Calculated properties

Task: estimate the r²SCAN result for a Be substitutional on Si in B20 CoSi (P2_13) (25% Be doping).
Answer: net μ_spin per cell 2.057 μ_B and largest atomic spin magnetic moment 0.649 μ_B

Task: estimate the GGA-PBEsol result for a P substitutional on S (site 1 of 3) in wurtzite-stannite Cu2ZnGeS4 (Pmn2_1) (1 out of 16).
Answer: calculated largest eigenvalue gap in the neighborhood of the Fermi level 0.456 eV and calculated electronic gap between occupied and empty levels 0.000 eV
In experiments on undoped Cu2ZnGeS4 (orthorhombic, Pmn21), the band gap is 2.1 eV.

Task: estimate the AM05 result for In2Ga3AlP4Sb2 (Cm) (remark: doubtful: it includes the strain energy of another functional's geometry).
Answer: mixing energy relative to In5AlP4Sb2 and Ga5AlP4Sb2 in the Cm structure 10.59 meV/atom

Q: What does LDA give for a neutral Cu interstitial in CaCuAl (I4/mmm) (30-atom cell)?
A: The D(E) averaged from about 0.4 eV below to about 0.4 eV above EF is 0.400 states/eV per atom.

Q: What does HSE give for a (001) film of Sc3Se (about 8 Å thick)?
A: The workfunction is 3.18 eV.

Task: estimate the GGA-PBEsol result for Fe2Pt (Pnma).
Answer: D(E) averaged from about 0.4 eV below to about 0.4 eV above EF 1.031 states/eV per atom, spin polarization P close to the Fermi level -29.96 % and largest atomic spin magnetic moment 2.742 μ_B

Q: What does LDA give for an Ag5Cu2(1 0 0) slab (C2/m) (9.5-Å-thick slab)?
A: The D(E) averaged from about 0.2 eV below to about 0.2 eV above EF is 0.297 states/eV per atom.

Q: What does GGA-PBEsol give for a neutral Al monovacancy (6-fold site) in Co2AgCu2Al5 (Cm) (30 atoms per supercell) (remark: doubtful: the average over energy may be far from the value at the Fermi level itself, and can even change the other way)?
A: The D(E) averaged from about 0.4 eV below to about 0.4 eV above EF is 0.475 states/eV per atom.